Computed values

YNi9In2 (space group P4/mbm, tetragonal) by r²SCAN -> nearest-neighbour Ni–Ni distance 2.36 angstrom, nearest-neighbour bond length d(Ni–In) 2.60 angstrom, nearest-neighbour bond length d(Y–Ni) 3.00 angstrom
LaVS3 (space group Pnma) by r²SCAN -> hole effective mass along [010] 1.6 m_0, hole effective mass along the c axis 2.4 m_0, mh* along a 5.4 m_0